formula & space group & system & theory & result \\
\hline
AgIn3As2Te2 & P-4m2 & (001) face & r²SCAN+rVV10 & surface energy σ 0.32 J m-2 \\
lorándite TlAsS2 & - & neutral As vacancy & r²SCAN+rVV10 & M_tot(with vacancy) − M_tot(pristine) 1 μB \\
TbRhAs (terbium rhodium arsenide) & Pnma & - & DFT (r2SCAN) & enthalpy of formation -1.25 eV atom⁻¹ \\
Ga35BSe36 & P3m1 & - & HSE06+D3 & enthalpy of formation -0.65 eV atom⁻¹ \\
HfAl2Ge (hafnium aluminum germanide) & I4/mmm & (112) face & r²SCAN+rVV10 & vacuum work function 4.36 eV \\
Zr4CoCu intermetallic & I422 & (310) face & DFT (r2SCAN) & vacuum work function 3.69 eV \\
YPt2Al intermetallic & P63/mmc & (11-20) face & DFT (r2SCAN) & surface energy σ 1.56 J m-2 \\
TaMo2B2 & P4/mbm & - & DFT (r2SCAN) & net magnetization 0.00 Bohr magnetons per atom \\
BiCd3O6 (bismuth cadmium oxide) & R-3 & - & DFT (r2SCAN) & calculated Eg 0.00 eV \\
Sc5SbTe5 & C2/m & (20-1) surface & DFT (r2SCAN) & surface energy σ 0.45 J m-2 \\
Fe4RhAl2 & R-3m & (0001) surface & DFT (r2SCAN) & surface energy σ 2.26 J m-2 \\
CuGa2AsSe2 & I-4m2 & - & DFT (r2SCAN) & lowest formation energy of an AB + BA antisite defect pair 0.64 eV \\
Tl5Pb intermetallic & Cmmm & (001) face & DFT (r2SCAN) & surface energy σ 0.37 J m-2 \\
nine-layer rhombohedral barium ruthenate & - & neutral O vacancy, O-rich regime & DFT (r2SCAN) & formation energy 3.30 eV \\
NaBa2O (sodium barium oxide) & Cmme & - & r²SCAN+rVV10 & bulk modulus K 11 GPa \\
Pd13Al2 intermetallic & C2/m & (13-2) face & DFT-PBEsol & vacuum work function 5.19 eV \\